With DFT-PBE, we obtain for Lu2TaNbO8 (C2) an average distance from the Lu site to its 8 nearest neighbors of 2.345 Å.
Calculations on LuScAl2O6 (I-42m) with DFT-PBEsol (remark: doubtful) yield an average distance from the Lu site to its 8 nearest neighbors of 2.425 Å.